First-principles data

crystal & symmetry & method & r2SCAN zero-point vibrational energy [meV/atom] & r²SCAN maximum phonon frequency ω$_{max}$ [cm-1] & ω$_{min}$ at cell-doubling q-points (r2SCAN, negative if imaginary) [cm-1] & ω$_{upper}$/ω$_{lower}$ of the lowest phonon gap (r2SCAN, 1 if none) & RMS displacement of Tl along one axis at 0 K (r2SCAN) [Å] & centroid of the Tl-projected phonon DOS calculated with r2SCAN [cm-1] \\
\hline
rhombohedral TlFeF$_6$ & R$\bar{3}$, #148 & harmonic phonons (r2SCAN, with PBEsol+U's Born charges) & 47.3 & 590 & 38 & 1.11 & 0.0353 & 113 \\